| Formula | Symmetry | System | Method | Mean-field estimate of the Curie point from a disordered-spin calculation [K] |
|---|---|---|---|---|
| ZrFeAl | Imma | transition: Curie | r²SCAN disordered spins | 1357 |